DFT results

1. GaP doped to 10^18.95 cm⁻³ with beryllium and grown at 1000 °C with the anion chemical potential a fraction 0.45 of the way from the anion-poor to the anion-rich limit: our DFT code (r2SCAN) base-10 logarithm of the hole concentration per cm³ 18.95, acceptor ionization energy EA 0.0392 eV, log10 of the compensating charge concentration in cm⁻³ 12.52, chemical potential excess over saturation -0.700 eV
2. GaAs doped to 10^17.9 cm⁻³ with magnesium and grown at 875 °C with the anion chemical potential a fraction 0.5 of the way from the anion-poor to the anion-rich limit: VASP (PBEsol) base-10 logarithm of the hole concentration per cm³ 17.85, log10 of the compensating charge concentration in cm⁻³ 14.18, chemical potential excess over saturation -0.622 eV
3. InP doped to 10^17.05 cm⁻³ with magnesium, grown at 600 °C in 10^−4 bar of hydrogen with the anion chemical potential a fraction 0.7 of the way from the anion-poor to the anion-rich limit, and subsequently annealed at 600 °C: our DFT code (r2SCAN) base-10 logarithm of the hole concentration per cm³ 17.03, acceptor ionization energy EA 0.0331 eV, chemical potential excess over saturation -0.507 eV
4. 4H-SiC crystal grown in hydrogen (10^0 bar, 2030 °C, anion share 1) with Al incorporated at 10^20.45 cm⁻³: our DFT code (r2SCAN) (remark: hydrogen from H2 or its compound with the anion, whichever gives it the lower chemical potential) base-10 logarithm of the hole concentration per cm³ 20.45, acceptor ionization energy EA 0.160 eV, log₁₀(solubility/cm⁻³) 20.50, chemical potential excess over saturation -0.0476 eV
5. beryllium-doped GaP containing 20 mol% AlP, with a dopant concentration of 10^17.72 cm⁻³, after growth in 10^−1 bar of hydrogen at 1000 °C and anion share 0.45 followed by annealing at 550 °C: HSE (33% exact exchange) defect energies in mass action base-10 logarithm of the hole concentration per cm³ 17.64, log10 of the compensating charge concentration in cm⁻³ 12.75
6. Si, doped with 10^19.2 cm⁻³ Ga, grown at 1100 °C: VASP (PBEsol with hybrid band edges) base-10 logarithm of the hole concentration per cm³ 19.20, log₁₀(solubility/cm⁻³) 19.88, chemical potential excess over saturation -0.325 eV
7. InP-based alloy (GaP fraction: 25%, dopant: Zn, doping level: 10^19.25/cm³, growth temp.: 725 °C, anion share: 0.7): VASP (PBEsol with hybrid band edges) base-10 logarithm of the hole concentration per cm³ 18.48, acceptor ionization energy EA 0.0368 eV, log10 of the compensating charge concentration in cm⁻³ 18.79, chemical potential excess over saturation 0.197 eV
8. GaAs doped to 10^15.8 cm⁻³ with zinc and grown at 875 °C with the anion chemical potential a fraction 0.5 of the way from the anion-poor to the anion-rich limit: our DFT code (r2SCAN) base-10 logarithm of the hole concentration per cm³ 15.81, acceptor ionization energy EA 0.0222 eV, log10 of the compensating charge concentration in cm⁻³ 12.34, chemical potential excess over saturation -1.78 eV